The Mg–Cl complex (Mg_{Zr}–Cl_{O}) in monoclinic ZrO2 (+3 charge state, on the oxygen site with 3 zirconium neighbors between 2.05 and 2.16 Å) was studied in r²SCAN, where its Bader partial charge q on one oxygen atom lying 4.0 Å from the defect center equals -1.31 e, its O Bader charge averaged over 2 atoms located 4.1 Å from the center of the defect equals -1.34 e and its Bader partial charge q on one oxygen atom lying 5.4 Å from the defect center equals -1.33 e. Within r²SCAN, the Zr–F complex (Zr_{La}–F_{O}) in hexagonal La2O3 (charge 0, on the O site with 6 La at 2.73 Å, atom: O with 1 Zr at 2.13 Å and 4 La at 2.72 to 2.77 Å, 2.1 Å from the defect) is found to have a QTAIM atomic charge of O in the ground state of -1.43 e and a change in O Bader charge relative to the perfect crystal of 0.01 e. A surface O atom (bonded to Hf, and to Si of the adsorbate; 0.1 Å above the adsorbate-free surface's top heavy atom) beside reacted SiMeCl3 (split into CH3Cl2Si (on Hf and O) and Cl (on Hf)) on hydroxylated (-111) surface of monoclinic HfO2 with 2.3 terminal and 2.3 bridging OH groups per nm² (surface coverage 0.76 nm⁻²) was studied in r2SCAN on r2SCAN+rVV10 geometries (remark: other products may be lower), where its Q_Bader of O (ground state) equals -1.50 e and its QTAIM charge of O in the presence of the core hole, including the hole's charge equals -0.86 e. An O atom (in C11H10Co2O5; bonded to C; one of 5 alike) of the adsorbed product of the step CCTBA → CO* + C11H10Co2O5* (CCTBA dissociates at its Co-C bond) on clean α-Al2O3(0001) slab (surface coverage 0.73 nm⁻²) was studied in r2SCAN on r2SCAN+rVV10 geometries (remark: the product may have lower forms; less sure, as electrons probably drifted into a level that the hole pulls down), where its QTAIM charge of O in the presence of the core hole, including the hole's charge equals -0.69 e and its Bader electrons gained by the adsorbate upon core-hole creation (overestimates the charge transfer) equals 0.15. Within r2SCAN on r2SCAN+rVV10 geometries, an O atom (in C5H2F6O2; bonded to H and C; donating an H bond to O) of reacted hexafluoroacetylacetone (enol) (inserted into a surface Ge-Si bond) on Si0.5Ge0.5(100), with OH on each dimer's Si and H on its Ge, on alternate sides of the row (coverage 0.82 per nm²) (remark: one random arrangement of the alloy; other products may be lower) is found to have a Q_Bader of O (ground state) of -1.22 e, a QTAIM charge of O in the presence of the core hole, including the hole's charge of -0.73 e and a Bader electrons gained by the adsorbate upon core-hole creation (overestimates the charge transfer) of 0.21. Within r2SCAN on r2SCAN+rVV10 geometries, a surface O atom (bonded to Si, and to Sb of the adsorbate; 0.4 Å below the adsorbate-free surface's top heavy atom) beside the adsorbed product of the step O-H* + SbBr3 → O-SbBr2* + HBr on α-cristobalite SiO2(101) surface with 4.9 single silanol groups per nm² (surface coverage 0.61 nm⁻²) (remark: the product may have lower forms) is found to have a Q_Bader of O (ground state) of -1.47 e. Within r²SCAN, the H–Al complex (H_{i}–Al_{Y}) in cubic Y2O3 (Ia-3) (charge +1, on the Y site with 6 O at 2.25 to 2.33 Å, atom: O with 1 H at 0.99 Å, 3 Y at 2.34 to 2.46 Å, 1 Al at 2.79 Å and 1 O at 2.79 Å, 1.0 Å from the defect) is found to have a QTAIM atomic charge of O in the ground state of -1.45 e and a change in O Bader charge relative to the perfect crystal of 0.02 e.